zinc-blende ZnTe, interstitial calcium (Caᵢ) diffusion, q=+2 by r²SCAN (remark: this method missed its lab check) → migration barrier (in all three dimensions) 1.37 eV
Al1 As8 Ga7 in F-43m, arsenic-on-aluminum antisite by DD-RSH-CAM (remark: further charges may be stable) → zero phonon line (hole capture at charge 0) 0.97 eV, relaxation energy (hole capture at charge 0) 0.14 eV, mean phonon energy (hole capture at charge 0) 26 meV, lower bound on the Huang Rhys factor (hole capture at charge 0) 5.6, classical barrier to nonradiative capture (hole capture at charge 0) 1.19 eV, emission peak if radiative (hole capture at charge 0) 0.83 eV
Bi2 O2 Se3 Sr2 in C2/m, fluorine-for-oxygen substitution, in the growth environment that most promotes this defect by r2SCAN with HSE06 band edges → formation energy with Fermi level in mid gap 0.53 eV
SrGa₁₂O₁₉ magnetoplumbite, vacant oxygen site, Wyckoff site 6h, x = 0.82, y = 0.64, z = 0.25 by r2SCAN with HSE06 band edges (remark: further charges may be stable; By its imaginary polar vibration the perfect crystal would distort at 0 K, and these numbers are for the undistorted form) → emission width at 300 K (hole capture at charge +1) 0.63 eV
As1 V1 in Cmcm, (110) surface, As-terminated, with 2 V beneath by r²SCAN → surface energy 1.4 J/m2
γ-Si₃N₄, nitrogen-on-silicon antisite, lattice site 8a (0.12 0.12 0.12), growth environment most favourable for its incorporation by r2SCAN with HSE06 band edges (remark: further charges may be stable) → formation energy with Fermi level at valence band top (charge +1) 8.10 eV, formation energy with Fermi level at valence band top (charge 0) 10.11 eV, formation energy with Fermi level at valence band top (charge -1) 12.56 eV, formation energy with Fermi level at valence band top (charge -2) 16.07 eV, formation energy with Fermi level at valence band top (charge -3) 20.74 eV
popovite (Cu₅O₂(AsO₄)₂), (001) surface, Cu-terminated, with O beneath, from the bulk band edges by r²SCAN → ionization potential 6.2 eV
N4 Si1 Sn1 Zn2 in Pmn2₁ by r2SCAN with HSE06 band edges → p type limit above valence band 0.79 eV, n type limit below conduction band 0.17 eV
FeB-type YNi, (100) surface, Y-terminated, with Ni beneath by r²SCAN → outer atoms move out from slab middle (Y) -0.16 Å
rhombohedral Ni₃C, (01-12) surface, terminated by half a plane of Ni, with Ni and C beneath by r²SCAN → surface energy 2.0 J/m2
CuC5N2H5I in P-1, (121) surface, ending in I over H and 2 H, from the bulk band edges by HSE06 → ionization potential 5.7 eV
Mg1 S2 Zn1 in Pmc2₁, lithium-for-zinc substitution by r2SCAN with HSE06 band edges → transition level above valence band (0/-1) 0.78 eV, transition level below conduction band (0/-1) 3.10 eV
Ca2 Fe1 Ge4 Ni3 in P-4m2, (001) surface, terminated by half a plane of Ca, with Ni beneath and, on the other side, terminated by half a plane of Ca, with Ge beneath by r²SCAN → mean surface energy 1.37 J/m², mean tensile surface stress averaged over directions -0.3 N/m
Mg2 Pd3 Sn1 in P-3m1, (10-10) surface, MgPd-terminated, with PdSn beneath by r²SCAN → surface energy 1.2 J/m2
Cd1 Mg1 Te4 Zn2 in I-42m, cobalt-for-magnesium substitution, in the growth environment that most promotes this defect by r2SCAN+rVV10 with HSE06 band edges (remark: further charges may be stable) → formation energy with Fermi level in mid gap 0.36 eV
NiCoS4 in P2/m by r2SCAN+rVV10 → layer net moment 0.36 μB per formula unit, layer thickness between outermost nuclei 2.51 Å, layer spacing in the crystal 4.69 Å, shortest contact between layers 2.97 Å